First-principles data

* rhombohedral Sb₂Te₃ (space group R3̄m, rhombohedral), temperature: 600, doping: 20: scattering in proportion to the density of states in r²SCAN with spin-orbit coupling Seebeck coefficient with 10²⁰ electrons per cm³ at 600 K, with scattering in proportion to the density of states -60 μV/K, Seebeck coefficient with 10²⁰ holes per cm³ at 600 K, with scattering in proportion to the density of states 97 μV/K
* Li3UO4 (space group I4/mmm): DFT (r2SCAN) density 6.42 g/cm³, energy above competing phases -41 meV/atom, cohesive energy 5.51 eV/atom
* Zr₂Ru (space group I4/mmm, tetragonal): DFT (r2SCAN) density 8.23 g/cm³, cohesive energy 6.33 eV/atom, states at Fermi level 0.909 per eV per atom
* ZnBe₂Se₃ (space group Imm2, orthorhombic): hybrid DFT (HSE06) volume 18.9 Å³ per atom
* Li₃Sn₂ (space group I4/mmm, tetragonal): DFT (PBEsol) density 4.51 g/cm³, states at Fermi level 0.33 per eV per atom
* GaTeCl (space group Pnnm, orthorhombic): G0W0 with spin-orbit coupling calculated band gap 3.38 eV
* RbB₂F₇ (space group P1, triclinic): DFT (r2SCAN) energy above competing phases 3 meV/atom
* Ra₃Hg (space group P6₃/mmc, hexagonal): DFT (r2SCAN) formation energy -0.08 eV per atom
* YbAl2S4 (space group Cccm): DFT (r2SCAN) volume 21.6 Å³ per atom
* HgGaSe (space group P3m1, trigonal): DFT (r2SCAN) formation energy -0.43 eV per atom
* Ni₅GaAs (space group P4/mmm, tetragonal): linear response in PBEsol electron-phonon coupling λ 0.08
* MgPd2Pb (space group Fm-3m): DFT (PBEsol) formation energy -0.46 eV per atom